{"compound": "clean Mo(110)", "system": "band of the antisymmetric N-H stretch of NH2 bonded to Mo and N (one mode per cell) at the reacting site after the step N2H4 → NHNH2* + H* (N2H4 dissociates at a bond to H), 1.1 nm² cell", "method": "GGA-PBEsol", "remark": "the product may have lower forms", "mean length of the stretching bonds [Å]": 1.031}
{"compound": "normal Al-O bond near the interface of a-Al₂O₃ on a MoS₂ monolayer", "system": "2.1 Å into the amorphous Al2O3 from interface 1, total charge 0, reaction: among the atoms of Al-O + HF, a step that breaks Al-O, Al-O, Al-O and O-H and forms Al-O, Al-O and O-H", "method": "RPBE", "remark": "one path at one site in one model; may include a change elsewhere in the stack; not checked against measurements", "reaction energy (final less initial state) [eV]": -0.31}
{"compound": "otherwise bare AlN(101̄0)", "system": "reaction H2(g) + Cl* → H* + HCl(g) (exchange with a surface group; the molecule's H atom bonds to the surface group's Cl atom, and the rest of the molecule stays on the surface) at a surface Al atom, a neighbouring N bears H, 1.23 nm² cell", "method": "RPBE//r2SCAN+rVV10", "remark": "not checked against measurements; no saddle was found", "activation barrier (from the adsorbed state) [eV]": 2.16}
{"compound": "Ge(100)-(2×1) surface with one OH and one H per dimer (all OH on the same side of the dimer row)", "system": "etch step (*Ge)2(*GeH)Ge(OH) + HCl(g) → (*Ge)2GeCl(OH) + *GeH2 (HCl breaking the Ge-Ge dimer bond), at the Ge that starts bonded to O at 1.80, Ge at 2.44, Ge at 2.45 and Ge at 2.51 Å, whose 2.51 Å bond breaks, 1.28 nm² cell", "method": "HSE06-D3(BJ)//r2SCAN+rVV10 with a ωB97M-V cluster correction", "remark": "r2SCAN+rVV10 missed its lab check on barriers; a higher saddle may lie on the way; a lower path may exist; a proton is already shared or passed in the adsorbed state", "activation barrier (from the adsorbed state) [eV]": 1.87}
{"compound": "amorphous mixed oxide of indium, gallium and zinc in the atomic proportions 5:1:6", "system": "O atom (bonded to 2 In and 2 Zn; 2.57 Å from the defect) at interstitial H (charge +1; as a hydroxyl; nearest metals In at 2.4 Å, Zn at 2.5 Å, In at 2.6 Å, In at 2.7 Å and In at 3.0 Å)", "method": "LAK on r2SCAN geometries", "remark": "such values missed their lab check; a learned potential made the glass", "quadrupole coupling C_Q of ¹⁷O [MHz]": -3.02}
{"compound": "H-terminated Si(110)", "system": "reaction H* + H* → H2(g) (recombinative desorption) at two top atoms that face each other across a trough (Si-H and Si-H), 1.25 nm² cell", "method": "transition-state theory on RPBE//r2SCAN+rVV10", "remark": "r2SCAN+rVV10 missed its lab check on barriers", "log10 of the rate constant of crossing the barrier in s⁻¹ (400 °C)": -2.4, "log10 of the rate constant of crossing the barrier in s⁻¹ (600 °C)": 1.5, "log10 of the rate constant of crossing the barrier in s⁻¹ (800 °C)": 4.0, "log10 of the rate constant of crossing the barrier in s⁻¹ (1000 °C)": 5.7}
{"compound": "amorphous HfO2 with 6.7 F per nm²", "system": "N atom (bonded to 2 C and Hf) of intact adsorbed HfCp(NMe2)3, coverage 0.84 per nm²", "method": "HSE06 ΔSCF on r2SCAN+rVV10 geometries", "remark": "not checked against measurements; one small patch, and a learned potential made the glass; the surface is metastable, as it has a lower form", "core-level N 1s binding-energy shift (relative to N bonded to 2 C and Hf in gaseous HfCp(NMe2)3, a mean over 3 such atoms) [eV]": 0.85}
{"compound": "amorphous mixed oxide of indium, gallium and zinc in the atomic proportions 1:4:1", "system": "O atom (neighbours Ga at 1.88 Å (which has 4 O), Ga at 1.93 Å (4 O), In at 2.31 Å (6 O); 2.22 Å from the defect) at an O vacancy (charge +2; the missing O was bonded to 1 Ga and 2 Zn; nearest metals Ga at 2.2 Å, Zn at 2.4 Å, Zn at 2.6 Å, Ga at 3.2 Å and Ga at 3.5 Å), 1 eV broadening, energy scale calibrated to ZnO's measured peak", "method": "LAK with a full core hole on r2SCAN geometries", "remark": "such values missed their lab check; a learned potential made the glass; includes a lasting rearrangement of the glass", "onset of the O K-edge absorption (where the cross-section reaches 0.25 Mb) [eV]": 531.49, "centroid of the O K-edge absorption (over 528 to 548 eV) [eV]": 538.73, "peak energy of the O K-edge absorption (1st of 3 peaks) [eV]": 532.7, "peak energy of the O K-edge absorption (2nd of 3 peaks) [eV]": 536.4, "peak energy of the O K-edge absorption (3rd of 3 peaks) [eV]": 541.3}
{"compound": "gas-phase proton-transfer reaction SiF₄ + CH₃SH → SiF₃SCH₃ + HF", "method": "CCSD(T)//ωB97X-D3(BJ)", "remark": "the same calculation in ωB97M-V missed its lab check on activation energies", "activation enthalpy at 298 K (from separated reactants, singlet path) [kJ/mol]": 169.8}
{"compound": "quartz (O₂Si)", "space_group": "P3₂21, trigonal", "system": "Os_Si defect, charge -1, spin 3/2, about C2 symmetry, nucleus: O with 1 Si at 1.60 Å and 1 Os at 1.94 Å, 1.94 Å from the atom with the most spin, mean of 2 alike", "method": "HSE", "principal ¹⁷O hyperfine value (smallest in size) [MHz]": -3.01, "principal ¹⁷O hyperfine value (middle in size) [MHz]": -6.37, "principal ¹⁷O hyperfine value (largest in size) [MHz]": 8.75, "core-polarization part of the isotropic ¹⁷O hyperfine coupling [MHz]": 6.23}
{"compound": "water-only wet etch step on an oxidized Ti nitride surface (cluster TiF₃-NH₂, Ti-N bond hydrolyzed)", "system": "3 further explicit waters, in pure water, hydrolysis", "method": "B3LYP-D4/C-PCM", "remark": "this method missed its lab check; the metal has fewer neighbors than in many solids, so may react far more easily than its film; the metal may hold too few waters; ωB97M-V's barriers on metals are below measured ones", "Gibbs energy rise at 25 °C (between the two points that set ωB97M-V's barrier) [kJ/mol]": 44.2}
{"compound": "AlH3(N(CH3)3) adsorbed on Al/Ni-terminated NiAl(110) precovered with 3.0 (EtCp) per nm²", "system": "1.64 nm² cell", "method": "r2SCAN+rVV10//rev-vdW-DF2", "remark": "the same calculation in rev-vdW-DF2 missed its lab check on clean surfaces", "adsorption energy (negative if bound) [eV]": -1.43}